We ran r2SCAN+rVV10 on the etch step *MoOF3 + *F → MoOF4(g) (the Mo is an adatom, and takes F from the terrace) on Mo(110) with 0.9 F per nm² on its terrace (1.12 nm² cell) (remark: other bonds change too) and found that its molybdenum-fluorine distance in the transition-state geometry, for the bond that forms is 2.41 angstrom, its Mo–F separation at the saddle point (shortest of 3 bonds broken in the reaction) is 2.20 angstrom, its Mo–F separation at the saddle point (longest of 3 bonds broken in the reaction) is 3.39 angstrom and its lower bound on the imaginary-mode wavenumber of the transition state is 81 cm-1.